Calculated properties

## HgPbAg2Se2S2 (C2)
HSE06 results
computed least direct gap: 0.10 eV
computed band gap with spin-orbit coupling: 0.07 eV

## NbAs2 (C2/m), (20-1) surface
RPBE results
adsorption energy of O by RPBE: 0.42 eV

## β-germanium(IV) nitride (P63/m)
r2SCAN results
density: 5.27 g/cm³
energy above competing phases: -155 meV/atom
cohesive energy: 4.56 eV/atom
experiment: Ge3N4 (phase not stated): density 5.25 g/cm³ (300 K)

## FeSi-type chromium monosilicide
r2SCANh results
formation energy: -0.06 eV per atom
experiment: formation enthalpy -0.276 eV/atom (298 K, Knudsen effusion mass spectrometry)

## Zn2CaAs2 (P-3m1)
HSE06 results
computed least direct gap: 1.32 eV

## Pd5Mg2Th (I4/mmm)
r2SCAN results
density: 9.86 g/cm³
energy above competing phases: 23 meV/atom
cohesive energy: 4.54 eV/atom
states at Fermi level: 0.26 per eV per atom

## triclinic magnesium pyroborate
HSE06 results
computed band gap: 7.14 eV

## AgCuZnGeS4 (I-4)
HSE06 results
net magnetic moment: 0.00 μB per atom